Calculated properties

When a (0001)-oriented slab of RuV2 (t_film ≈ 13 Å, surface ∥ parent {111}_cubic, outermost V → Nb) is calculated with HISS, the electronic DOS in a window of about ±0.2 eV centered on the Fermi energy is 0.584 states/eV per atom.
When the (10-10) surface of MgPtSn (P-62m) (10.7 Å film) is calculated with PBEsol, the electronic DOS in a window of about ±0.2 eV centered on the Fermi energy is 0.378 states/eV per atom.
We ran r2SCAN+D3(BJ)-ATM on the (11-20) Nb2ZrHfN4 surface (P3m1) (7.6 Å thick) and found that its electronic DOS in a window of about ±0.2 eV centered on the Fermi energy is 0.520 states/eV per atom.
When the (100) W2Ti2CN surface (I-4m2) (4.2 Å thick) is calculated with PBEsol, the electronic DOS in a window of about ±0.2 eV centered on the Fermi energy is 0.764 states/eV per atom.
We ran HSE12s on the (110) GaAgPd2 surface (P4/mmm) (8.2 Å thick) (remark: doubtful) and found that its electronic DOS in a window of about ±0.2 eV centered on the Fermi energy is 0.215 states/eV per atom.
We ran r2SCAN on the (110) Mo2TaTi surface (P4mm) (11.1 Å thick) and found that its electronic DOS in a window of about ±0.2 eV centered on the Fermi energy is 0.925 states/eV per atom.
When the (001) TaZr4N4 surface (I4/m) (9.2 Å thick) is calculated with r2SCAN, the electronic DOS in a window of about ±0.2 eV centered on the Fermi energy is 0.317 states/eV per atom.
We ran PBEsol on the (11-20) GaSc4C2Sb surface (P-6m2) (6.6 Å thick) and found that its electronic DOS in a window of about ±0.2 eV centered on the Fermi energy is 0.281 states/eV per atom.
We ran LDA on the (101) IrHf4As surface (P4/mcc) (8.4 Å thick) and found that its electronic DOS in a window of about ±0.2 eV centered on the Fermi energy is 0.919 states/eV per atom.
When the (100) Ca5Sr4Ba4 surface (I4/m) (7.4 Å thick) is calculated with HSE06, the electronic DOS in a window of about ±0.2 eV centered on the Fermi energy is 1.157 states/eV per atom.
When the (101) WHf2Si2 surface (P4/mbm) (13.0 Å thick) is calculated with r2SCAN, the electronic DOS in a window of about ±0.2 eV centered on the Fermi energy is 0.420 states/eV per atom.
When Sc2CoSi2 (P4/mbm) is calculated with HSE06, the electronic DOS in a window of about ±0.2 eV centered on the Fermi energy is 0.512 states/eV per atom.